With PBEsol ΔSCF on HSE06 geometries, we obtain for a Si atom (bonded to 1 H at 1.50 Å and 4 O at 1.65 to 1.78 Å; bonded to the added H; 5.1 Å into the amorphous SiO2 from the interface) at interstitial H (charge -1; 6.0 Å into the amorphous SiO2 from the interface) in a stack of Si(111)–SiO2 interface (remark: atoms' shifts narrowly missed their lab check; one small model of the interface; the frozen core made Si's shifts 12% too large in test molecules; includes this model's interface dipole) a BE(Si 2p) − mean BE(Si 2p inside defect-free Si) of 1.63 eV, an initial-state contribution to the Si 2p core-level shift relative to the mean line position inside the defect-free Si of -0.39 eV and a final-state shift ΔEFS(Si 2p) from the mean line inside defect-free Si of 2.02 eV.